## initially bare NiSi(010), in the setting Pnma, whose b is the shortest axis, after adsorbing 14.2 H per nm², reaction H(g) → H(surface), 1.13 nm² cell
RPBE//r²SCAN+rVV10 results
remark: not checked against measurements; a rebuilt layer, which a real surface needn't reach; the starting surface has a lower form
mean ΔE_rxn from zero up to this coverage: -2.41 eV

## amorphous InGaZnO4 quenched at 3 K/ps, O atom (bonded to 3 In and 1 Zn; 2.94 Å from the defect) at an O vacancy holding two H (charge 0; as two H on metals; the missing O was bonded to 3 In and 1 Zn; nearest metals Zn at 1.9 Å, In at 2.2 Å, In at 2.2 Å, In at 2.3 Å and Ga at 3.1 Å)
LAK on r²SCAN geometries results
remark: such values missed their lab check; a learned potential made the glass
C_Q (e²qQ/h) of ¹⁷O: 1.96 MHz

## aqueous [AlF(OH)(H2O)4]⁺, octahedral, singlet
ωB97M-V/SMD//B3LYP-D4 with no outer waters results
Wiberg index for the aluminum–fluorine bond: 0.48
bond order between aluminum and coordinated OH⁻ from Wiberg analysis: 0.57
lowest Al–O(H2O) WBI: 0.32
largest Al–O(water) Wiberg bond index: 0.33

## NHN/Ru(10-15)
optB88-vdW//rev-vdW-DF2 results
remark: the same calculation in rev-vdW-DF2 missed its lab check
formation energy relative to NH3(g) and H2(g): 0.26 eV

## the reaction SiCl2CH3* → CH3* + SiCl2* on Ni-terminated δ-Ni2Si(100) (axes b < a < c)
RPBE//rev-vdW-DF2 results
remark: not checked against measurements
reaction energy with each species adsorbed separately: 0.54 eV

## 2×1-reconstructed Si(100) with both atoms of each dimer terminated by one H apiece, reaction BuPO3H2 → O2P(OH)Bu* + H* (by O-H scission, opening one of the surface's Si-Si bonds; BuPO3H2 = butylphosphonic acid), 1.18 nm² cell, gas at 10 Pa
transition-state theory on optB88-vdW//r²SCAN+rVV10 results
remark: r2SCAN+rVV10 missed its lab check on sticking probabilities; a lower path may exist; the product can fall back, so it assumes a further step that takes 1 s; with estimated vibrations
log10(net TOF / s⁻¹) at 150 °C, without competing reactions: -6.3
log10(net TOF / s⁻¹) at 250 °C, without competing reactions: -5.6
log10(net TOF / s⁻¹) at 350 °C, without competing reactions: -5.3
log10(net TOF / s⁻¹) at 450 °C, without competing reactions: -6.3

## prereaction complex for the ligand exchange Co(CH2CHCH2)(CO)3(g) + Zn(C2H5)2(g) → Co(C2H5)(CO)3(g) + Zn(CH2CHCH2)(C2H5)(g), singlet
ωB97M-V//ωB97X-D3(BJ) results
remark: not checked against measurements
relative enthalpy ΔH at 298 K (isolated reactants taken as zero): 21.4 kJ mol⁻¹

## Ce-doped polar orthorhombic HfO2 (Pca2₁) with Ce on 6.25% of cation sites, (001) film at -3% biaxial strain, one quasi-random Hf30Ce2O64 cell, single domain, axis 1 the long one and 3 along the polarization as counted from fluorite
r²SCAN+rVV10 results
remark: not checked against measurements
C44: 101 GPa
C55: 110 GPa
C66: 160 GPa

## monoclinic P21/c HfO2 with uncompensated V_O on 1.56% of the O sites, clamped to the polar phase's (001) plane at -2% biaxial strain, in its own lowest orientation, Hf32O63 cell
HSE06 on r²SCAN+rVV10 geometries results
remark: not checked against measurements
calculated bandgap energy (counting any defect levels): 2.68 eV

## amorphous HfO2 with 6.7 OH per nm², reaction OH* + BuNH2 → C4H10N* + H2O (BuNH2 = butylamine), 1.19 nm² cell
r²SCAN+rVV10 results
remark: one patch of a glass that a learned potential made
interatomic distance across the newly formed Hf–N bond in the relaxed product: 2.08 angstrom

## sapphire (Al2O3)
HSE06 results
smallest eigenvalue of the on-site force-constant matrix of Al: 19.9 eV/Å²
Al self-force constant in the principal direction of intermediate stiffness: 22.7 eV/Å²
Al self-force constant along the stiffest principal axis: 22.7 eV/Å²

## PSG with a 1:8 P:Si atomic ratio (modeled as Si32P4O74), one Kr atom, at one cell's bottleneck, centred 2.84 Å from the nearest atom of the undisturbed glass, closest contact Kr to O 3.00 Å, at the transition state
r²SCAN+rVV10 results
remark: the glass is a bond-switching model; bonds of the glass change; the gas only turns or shifts at the saddle; counted from a lower form of the glass
highest harmonic frequency of the guest (host atoms fixed): 120 1/cm
2nd highest guest harmonic frequency in the frozen-host approximation: 100 1/cm

## SiH3(NEt2) adsorbed on bare NiAl(110), coverage 1.08 per nm², intact
r²SCAN+rVV10 results
d_min(Si_ads-Ni_surf): 2.26 angstrom
d_min(N_ads-Al_surf): 2.16 angstrom
d_min(H_ads-Ni_surf): 1.53 angstrom
largest change in Si-H bond length on adsorption: 0.258 angstrom
largest change in Si-N bond length on adsorption: 0.109 angstrom
largest change in C-N bond length on adsorption: 0.033 angstrom

## amorphous SiO2 with 4.1 OH per nm², band of the Si-O stretch of OH bonded to Si (mixed with the motion of the slab's own bonds; bend of OH bonded to Si; one mode per cell) at the reacting site after the step O-H* + O-SiCl3* → (O)2SiCl2* + HCl (earlier: SiCl4 binds at O-H and loses Cl as HCl), 1.5 nm² cell
r²SCAN+rVV10 results
remark: not checked against measurements; one small patch, and a learned potential made the glass; the product may have lower forms
per-cell infrared absorption intensity for light polarized normal to the surface: 0.0 km/mol

## adsorbate-free Cu(111), surface Cu atom (bonded to 9 Cu, and to Hf of the adsorbate; 0.1 Å below the adsorbate-free surface's top heavy atom; one of 2 alike) beside intact adsorbed HfF4, coverage 1.14 per nm²
r²SCAN+rVV10 results
minimum bond distance r_min(Cu–Cu): 2.46 angstrom
longest Cu–Cu bond length: 2.53 angstrom
d(Cu–Hf_ads): 2.95 angstrom

## gas-phase reaction SiH3CH2CHCH2 → SiH3CHCHCH2 + H
rev-vdW-DF2//PBE0-D3(BJ) results
remark: not checked against measurements
reaction enthalpy at 298 K: 348.2 kJ mol⁻¹

## Ir in No. 225, C interstitial at the (111) intrinsic stacking fault
r2SCAN results
Bader charge of C at the lowest-energy site in the fault: -0.69 e
nearest-neighbour distance of C at the lowest-energy site in the fault: 2.031 angstrom
Bader charge on C in the bulk-like region far from the fault: -0.67 e
shortest bond length of C in the bulk-like region away from the fault: 2.032 angstrom
ΔV_rel at a site remote from the fault plane: 8.2 Å³

## reaction Mo(CH2CHCH2)Cp(CO)2* → Mo(CH2CHCH2)Cp(CO)* + CO* on Mo(110) precovered with 1.7 (Cp) per nm², 1.75 nm² cell
harmonic transition-state theory on optB88-vdW//rev-vdW-DF2 results
remark: the same calculation in rev-vdW-DF2 missed its lab check on clean surfaces' barriers; may be too fast, as any rise to the separated fragments isn't counted
decadic logarithm of the reactive sticking coefficient at 300 °C in the absence of blocking by the layer: 0.0

## Os–Pt pair (neutral atoms, isolated), lowest electronic state found, relative to the separate atoms
scalar-relativistic CCSD(T) results
remark: not checked against measurements; lacks spin-orbit coupling, which matters here
interatomic potential energy U(r) at r = 1.8 Å: 2.881 eV

## aqueous-phase reaction between HCl and Hf(OH)3(OHfF(OH)2) producing HfFCl(OH)2 and Hf(OH)4, undissociated molecules at 1 mol/L in pure water, no explicit solvent
ωB97M-V/SMD//B3LYP-D4 results
remark: checked against only a few measurements
reaction Gibbs energy ΔrG at 25 °C: -29.3 kJ mol⁻¹
electronic energy of reaction: -13.3 kJ mol⁻¹

## adsorbate-free W(110), surface W atom (bonded to 10 W, and to C of the adsorbate; level with the adsorbate-free surface's top heavy atom; one of 2 alike) beside reacted InMe3 (split into CH3In (on W) and 2 × CH3 (on W)), coverage 0.88 per nm²
PBEsol ΔSCF on r²SCAN+rVV10 geometries results
remark: its lab check passed, but had no case like this; other products may be lower
BE(W 4f7/2) relative to the Fermi edge with single-line experimental calibration: 31.20 eV
W 4f7/2 chemical shift referenced to the substrate's own W 4f7/2 line: -0.19 eV

## (111)-oriented bixbyite In2O3 with a clean surface, ligand transfer O* + Hacac → O-H* + acac*, which hands acac to a top In atom (originally bonded to 5 O), 1.78 nm² cell
r²SCAN+rVV10 results
remark: not checked against measurements
Ea from the adsorbed state: 0.26 eV
transition-state energy relative to the separated reactants: -1.25 eV
activation barrier in the reverse direction: 0.65 eV
overall activation barrier (maximum energy increase from any state to a subsequent one): 0.26 eV

## amorphous Si3N4 with 4.3 NH2 and 4.3 NH per nm², reaction N-H* + Ru(tmm)(CO)3 → N-Ru(CO)3(tmm·H)* (Ru(tmm)(CO)3 = tricarbonyl(trimethylenemethane)ruthenium) at a full inhibitor layer of benzenethiol (bound by PhSH + NH2* → C6H5S* + NH3; 3.4 per nm²), less one molecule per cell,, 1.16 nm² cell, gas at 10 Pa
transition-state theory on ωB97M-V//r²SCAN+rVV10 results
remark: not checked against measurements; its edge-sharing tetrahedra may be unusually reactive; one patch of a glass that a learned potential made; the slab has a lower form; with estimated vibrations
activation energy of the reaction from the adsorbed state, from the local Arrhenius slope at 250 °C: 1.64 eV
log10(k/s⁻¹) from the adsorbed state at 250 °C: -2.7
log10 of the back-reaction rate constant in s⁻¹ at 250 °C: 2.7
base-10 logarithm of the per-site forward rate in s⁻¹ at 250 °C, assuming no reverse reaction: -11.3

## elementary step IrF5* + AlH3F* → IrHF5* + AlH2F* on Al/Ir-terminated IrAl(110)
harmonic transition-state theory on r²SCAN+rVV10//rev-vdW-DF2 results
remark: the same calculation in rev-vdW-DF2 missed its lab check on barriers; a bond is so stretched that an adsorbate may be little more than its pieces; only an estimate, as no saddle converged
log10 of the reverse rate constant in s⁻¹ at 300 °C, per site at unit coverages: 6.2

## InP(110) clean surface, reaction Mg(C5H5)2(g) → MgC5H5* + C5H5* (dissociative adsorption; MgC5H5 goes to the P atom and C5H5 to the In atom) at two bonded surface atoms (bare In and bare P), 1.47 nm² cell
r²SCAN+rVV10 results
remark: the saddle covers only part of the step; the saddle may be that of another motion
change in activation energy on including ZPE, with the adsorbed state as the initial state: -0.04 eV
ZPE correction to the apparent activation barrier, measured from the separated reactants: -0.04 eV

## shorted MIM capacitor with a wurtzite AlN(0001) dielectric and Al(001) electrodes, 8 cation planes thick, fcc Al strained to fit the film, abrupt single-domain model, planes counted from the interface that the polarization points away from
r²SCAN+rVV10 results
remark: not checked against measurements; an electrode reconstructed
out-of-plane polar cation–anion displacement in cation layer 7: 0.59 angstrom
out-of-plane polar cation–anion displacement in cation layer 8: 0.62 angstrom

## added Si atom in a-Ta2N, relaxed from the largest voids, mean over sites
r2SCAN results
remark: this method missed its lab check; a learned potential made the glass; the glass settled further at some sites; single hops understate the barrier to diffusion
lowest hopping barrier (single jump): 2.08 eV
E_sol at the saddle point of the easiest hop, referenced to bulk Si: 1.69 eV

## the gas-phase dissociation VO(NH2)2 → VO(NH2) + NH2
r²SCAN-D4//ωB97X-D3(BJ) results
remark: not checked against measurements
bond cleavage energy at 0 K: 4.29 eV

## the gas-phase ion-pair formation e⁻ + SiI(NMe2)3 → Si(NMe2)3⁺ + I⁻ + e⁻
B2GP-PLYP-D3(BJ)//ωB97X-D3(BJ) results
remark: not checked against measurements
thermochemical threshold at 0 K: 5.49 eV

## interstitial C at the Si-terminated NiSi2(111)/Ta-terminated WC-type TaN(0001) coincidence interface, one solute atom per 0.88 nm², matched at 7:12 surface cells, rotated by 10.9°, TaN strained by -1% and -1%
r2SCAN results
remark: not checked against measurements; an idealized interface, with no sites tried inside the TaN; the host has moments that may be an artifact; the conductor would break within itself first
fracture-surface segregation energy of an interstitial solute relative to bulk NiSi2, solute on the TaN side (negative if bound): -3.83 eV

## gas-phase DEA reaction CF3SH + e⁻ → CF3S⁻ + H, parent molecule: trifluoromethanethiol
r²SCAN-D4//ωB97X-D3(BJ) results
remark: not checked against measurements
thermochemical threshold at 0 K: 0.51 eV

## a-LaAlO3, reaction La-O + H2O → La-OH + H-O of one molecule with one La-O bond, at one 2.5 Å bond picked for a low transition state, with the attacked La bonded to 6 O, and the leaving O to 1 Al and 3 La at angles of 91°, 111° and 141° to the bond
PBE0-D3(BJ) on r²SCAN+rVV10 geometries results
remark: not checked against measurements; a learned potential made the glass; other bonds change too; the search is unsure in glasses with a metal
energy of the pre-reaction complex relative to the gas-phase molecule and the bare glass: -0.92 eV